shorted capacitor of monoclinic (P21/c) ZrO2 (001) between N-ended TiN(111) electrodes, 8 cation planes thick, clamped to the polar phase's lattice, twofold axis a along the polar phase's long axis, rock-salt TiN strained to fit the film, abrupt single-domain model
functional: PBEsol with a finer k-mesh on r2SCAN+rVV10 geometries
remark: not checked against measurements; the film didn't stay uniform, so its phase and any polarization are only the starting ones; an electrode reconstructed; an electrode reconstructed in the reference capacitor
relative energy (same capacitor with a polar film = 0): -27 meV per formula unit